HISS run on TiMn2Se4 in Cm, (0 1 0) slab, 3.5 Å thick finished: theoretical band-gap energy = 2.5 eV
DFT (PBEsol) run on Ra2GeO4 in I4/mmm, (1 0 0) slab, 10.1 Å thick finished: theoretical band-gap energy = 1.0 eV
hybrid DFT (HSE06) run on VLuO4, (001) slab, thickness ≈ 8 Å, indices referred to the ordered cell finished: theoretical band-gap energy = 4.0 eV
DFT (PBEsol) run on Zn2Hg3Te5 in I-4m2, (1 0 0) slab, 8.9 Å thick finished: theoretical band-gap energy = 0.9 eV